DFT results

## Ir2Pt2TiWZn2 (P-4m2)
Meep, on r2SCAN results
image contrast of the mask's dense lines: 93.8 %
mask-induced best-focus difference between two pitches: 9.1 nm